First-principles data

Crystal & Symmetry & System & Functional & Remark & Result \\
\hline
reaction WS$_3$(g) + e⁻ → WS$_2$⁻(g) + S(g) & - & - & PBE0-D3(BJ)//ωB97X-D3(BJ) & not checked against measurements & thermodynamic threshold energy at 0 K 2.22 eV \\
Mo$_5$Si$_3$ & I4/mcm & Mo vacancy defect & r2SCAN & this method missed its lab check on diffusion in compounds; a lower path may exist & basal-plane migration energy 4.56 eV; sum of defect formation energy and basal-plane migration barrier, stoichiometric crystal at 300 °C 5.68 eV \\
H⁺ + Cr + 2e⁻ channel in the electron ionization of gas-phase CrH & - & - & r²SCAN-D4//ωB97X-D3(BJ) & not checked against measurements & thermodynamic threshold energy at 0 K 15.75 eV \\
splitting of CH$_2$CH* into CH$_2$* and CH* on the C54-TiSi$_2$(111) surface with silicon as the outermost layer & - & - & rev-vdW-DF2 & - & r‡(C–C), breaking bond 2.20 angstrom; ν$_{imag}$ of the transition state (magnitude, slab frozen) 219 cm-1; Q$_{ads}$^TS (Bader, net) -2.32 e; ZPE correction to the forward barrier -0.07 eV \\